Computed values

1. cubic AlP: PBE+D3(BJ) electron effective mass m* 0.32 m_e
2. ScFeRh (space group Imma), +3% biaxial strain in the (001) plane: PW91 calculated Eg 0.0 eV
3. Zn3Cd4BeTe8 (space group Pm, monoclinic), -1% biaxial strain parallel to (100): PBE+D3(BJ) hole conductivity effective mass (directional harmonic mean) 0.273 m_e
4. Ni3PdFe3Mn (space group P4mm, tetragonal), uniaxially strained by -0.5% along [110]: PET-OMat-S (machine-learned potential) volume 12 Å3/atom